a learned potential (on structures that it relaxed and DFT didn't) run on CsSrF3 (cesium strontium fluoride) in R-3c, #167, ion: F, by: vacancy, directions: 1 finished: migration barrier for F by vacancies along the easiest path, by a learned potential = 0.38 eV